Sr₄PBr₅ (space group C2/m, No. 12) was studied in PBEsol, where its V/N equals 34.7 A^3/atom.

Cd-site In (In(Cd)) (next to 4 Te) in Mg₂Cd₂SeTe₃ (space group R3m, No. 160) (1 of 8 replaced) was studied in HSE06 (remark: doubtful: the k-mesh, or the interpolation on it, may be too coarse), where its theoretical widest band gap in the vicinity of the Fermi level equals 1.522 eV.

Ti substituting for W (14-fold site) in W (space group Pm-3n) (6.25% Ti) was studied in HSE06, where its N(E) within ~0.4 eV of EF equals 0.428 states/eV per atom.

In-site Zn (Zn(In)) in LaScIn (space group P4/nmm, No. 129) (1 of 8 replaced) was studied in HSE06, where its N(E) within ~0.4 eV of EF equals 0.919 states/eV per atom.

Zn₂VO₄ (space group Fd3̄m, No. 227) was studied in HSE06, where its net spin moment equals 0.14 μB per atom.

Within vdW-DF-C09, a neutral Rh vacancy (V(Rh)) (site 2 of 3) in Ca₂Rh₄InSb₃ (space group P4̄m2, No. 115) (30 atoms per supercell, pure elements as reference) (remark: doubtful: it includes the strain energy of another functional's geometry) is found to have a formation energy of 0.82 eV.

Ge substituting for In (5-fold site) in CsIn3 (space group I-4m2) (5.56% Ge) was studied in r2SCAN, where its unit-cell edge length a equals 7.109 Å, its length of lattice vector c equals 16.85 Å, its average nearest-neighbor distance at the 5-coordinate dopant site equals 2.868 Å and its relative variation of the volume per atom equals -0.896 %.

Within PBEsol, MgIn₂Ga (space group I4̄m2, No. 119) is found to have a Debye temperature derived from elastic moduli of 151.3 K.